First-principles data

Crystal	Case	Theory	Remark	Result
OH-terminated α-cristobalite SiO2(101) bearing 4.9 single Si–OH groups per square nanometer	C atom (in C8H22HfN3; bonded to 2 H, N and C; one of 4 alike) of the adsorbed product of the step O-Hf(NEt2)3* + NH3 → O-Hf(NH2)(NEt2)2* + HNEt2 (earlier: Hf(NEt2)4 binds at O-H and loses NEt2 as HNEt2), coverage 0.61 × 10¹⁴ cm⁻²	r2SCAN ΔSCF on r2SCAN+rVV10 geometries	its lab check passed, but had no case like this; the product may have lower forms	EB(C 1s) (adsorbate-free surface E_vac = 0, calibrated to one experimental line) 290.75 eV
bare WC(0001), ending in W	surface C atom (bonded to 6 W; 1.4 Å below the surface's top heavy atom; one of 12 alike)	r2SCAN ΔSCF on r2SCAN+rVV10 geometries	its lab check passed, but had no case like this; the slab is probably too thin, so it may be 0.4 eV off	EB(C 1s) (EF = 0, calibrated to one experimental line) 283.19 eV; C 1s BE shift from the substrate signal 0.66 eV; initial-state component of the C 1s binding energy shift with respect to the substrate line 0.67 eV; final-state (screening) contribution to the C 1s binding energy shift from the substrate line -0.01 eV
clean (110) surface of NiAl	C atom (bonded to O, and to Ni of the surface) of intact adsorbed CO, coverage 1.08 × 10¹⁴ cm⁻²	r2SCAN ΔSCF on r2SCAN+rVV10 geometries	its lab check passed, but had no case like this	EB(C 1s) (EF = 0, calibrated to one experimental line) 286.17 eV
pristine Mo(110)	C atom (in C6H13S; bonded to 3 H and C) of reacted HexSH (split into C6H13S (on Mo) and H (on Mo)), coverage 0.89 × 10¹⁴ cm⁻²	r2SCAN ΔSCF on r2SCAN+rVV10 geometries	its lab check passed, but had no case like this; other products may be lower	EB(C 1s) (EF = 0, calibrated to one experimental line) 284.76 eV
bare Ir(111)	C atom (bonded to 3 H and N; one of 10 alike) of intact adsorbed Ta(NMe2)5, coverage 0.98 per nm²	PBEsol ΔSCF on r2SCAN+rVV10 geometries	its lab check passed, but had no case like this; partly dissociated, with a bond stretched by over 18%; the hole is probably overscreened in this small cell; a charge-transfer final state, so the main line may lie higher	EB(C 1s) (EF = 0, calibrated to one experimental line) 285.62 eV
pristine Ru(0001)	C atom (bonded to H and 2 C, and to Ru of the surface; one of 5 alike) of intact adsorbed benzaldehyde, coverage 0.99 × 10¹⁴ cm⁻²	r2SCAN ΔSCF on r2SCAN+rVV10 geometries	its lab check passed, but had no case like this	EB(C 1s) (EF = 0, calibrated to one experimental line) 284.32 eV
fluorinated monoclinic HfO2(-111), with 18.3 F per nm²	C atom (bonded to O and 2 C; one of 2 alike) of intact adsorbed acetylacetone (enol), coverage 0.76 per nm²	r2SCAN ΔSCF on r2SCAN+rVV10 geometries	its lab check passed, but had no case like this; the surface is metastable, as it has a lower form; a bond of the surface opens	EB(C 1s) (adsorbate-free surface E_vac = 0, calibrated to one experimental line) 294.84 eV
bare alpha-Al2O3 (0001)	C atom (in CH3Zn; bonded to 3 H and Zn) of reacted ZnMe2 (split into CH3Zn (on O) and CH3 (on Al)), coverage 0.73 × 10¹⁴ cm⁻²	r2SCAN ΔSCF on r2SCAN+rVV10 geometries	its lab check passed, but had no case like this; other products may be lower	EB(C 1s) (adsorbate-free surface E_vac = 0, calibrated to one experimental line) 288.01 eV
Si(100)-(2×1), with one OH and one H on each dimer, and every OH on the same side of the row	C atom (in C12H33HfN4; bonded to 2 H, N and C; C-N 1.45 Å, C-C 1.53 Å; one of 3 alike) of reacted Hf(NEtMe)4 (turned into C12H33HfN4 (with H from the slab, on O)), coverage 0.42 per nm²	r2SCAN ΔSCF on r2SCAN+rVV10 geometries	its lab check passed, but had no case like this; other products may be lower	EB(C 1s) (adsorbate-free surface E_vac = 0, calibrated to one experimental line) 290.27 eV
pristine W(110)	C atom (bonded to H and 2 O, and to W of the surface) of intact adsorbed HCOOH, coverage 0.88 × 10¹⁴ cm⁻²	PBEsol ΔSCF on r2SCAN+rVV10 geometries	its lab check passed, but had no case like this	EB(C 1s) (EF = 0, calibrated to one experimental line) 286.46 eV
pristine CoSi2(111) terminated by a complete Si–Co–Si triple layer	C atom (in C2CoNO3; bonded to O and Co; one of 2 alike) of reacted Co(CO)3(NO) (split into C2CoNO3 (on Co and Si) and CO (on Co)), coverage 0.91 × 10¹⁴ cm⁻²	r2SCAN ΔSCF on r2SCAN+rVV10 geometries	its lab check passed, but had no case like this; other products may be lower	EB(C 1s) (EF = 0, calibrated to one experimental line) 286.39 eV
a-Si3N4 with 4.3 NH2/nm² and 4.3 NH/nm²	C atom (in C2H4; bonded to 2 H and C, and to Si of the surface) of reacted C2H4 (inserted into a surface Si-N bond), coverage 0.86 × 10¹⁴ cm⁻²	HSE06 ΔSCF on r2SCAN+rVV10 geometries	its lab check passed, but had no case like this; one small patch, and a learned potential made the glass; the surface is metastable, as it has a lower form; other products may be lower	EB(C 1s) (adsorbate-free surface E_vac = 0, calibrated to one experimental line) 287.97 eV